Simulation summary

Zr3GeO8 [Immm], +1% uniaxial strain along [010] by WC => calculated minimum direct band gap 1.962 eV